DFT results

r2SCAN gives an O atom (neighbours Zn at 2.01 Å (which has 4 O), In at 2.18 Å (4 O), In at 2.22 Å (5 O), In at 2.25 Å (6 O); 3.3 Å from the defect) at an O vacancy (charge +1; the missing O was bonded to 2 In and 2 Zn; nearest metals Zn at 2.0 Å, In at 2.1 Å, In at 2.4 Å, Zn at 2.8 Å and In at 3.4 Å) in amorphous In-Ga-Zn oxide (In:Ga:Zn = 2:1:3) (remark: not checked against measurements; a learned potential made the glass; it may ionize in a larger cell; this form is never the stable one in HSE06) an isotropic ¹⁷O hyperfine coupling of -113 MHz, a principal ¹⁷O hyperfine value (smallest in size) of -103 MHz, a principal ¹⁷O hyperfine value (middle in size) of -103 MHz and a principal ¹⁷O hyperfine value (largest in size) of -132 MHz.
LAK on r²SCAN geometries gives a Ga atom (neighbours O at 1.85, 1.86 and 1.87 Å; H at 1.70 Å; nearest metal Ga at 3.06 Å; 1.7 Å from the defect) at an O vacancy holding one H (charge 0; as H on metal; the missing O was bonded to 2 Ga and 1 Zn; nearest metals Ga at 1.8 Å, Ga at 2.0 Å, Zn at 2.4 Å, Ga at 3.6 Å and Ga at 3.7 Å) in amorphous Ga-Zn oxide (Ga:Zn = 1:1) (remark: not checked against measurements; a learned potential made the glass; the isotropic part lacks core polarization; this form is never the stable one in HSE06) an isotropic ⁶⁹Ga hyperfine coupling of 339 MHz, a principal ⁶⁹Ga hyperfine value (smallest in size) of 321 MHz, a principal ⁶⁹Ga hyperfine value (middle in size) of 321 MHz and a principal ⁶⁹Ga hyperfine value (largest in size) of 374 MHz.
HSE06 gives Cr on Zr's site in monoclinic ZrO2 (space group P21/c) (net spin 2 μB at charge 0 and 3 μB at charge -1) (remark: the host also self-traps holes; such barriers missed their lab check, and real ones can be far lower) a classical capture barrier from the configuration-coordinate curves (hole capture at charge -1) of 0.07 eV and a Marcus capture barrier (hole capture at charge -1) of 0.02 eV.
PBEsol on HSE06 geometries predicts that C on N's site next to Ge on Si's site in β-Si3N4 (space group P63/m) (charge 0, spin 1/2, on the N site with 3 Si at a mean 1.73 Å, about Cs symmetry, nucleus: C with 2 Si at 1.80 Å and 1 Ge at 1.86 Å, part of the defect and with the most spin) has an isotropic ¹³C hyperfine coupling a of 49.4 MHz, an axial ¹³C hyperfine coupling b (A∥ = a + 2b) of 60.5 MHz and a net spin on the atom (in its Voronoi cell) of 0.667 electrons.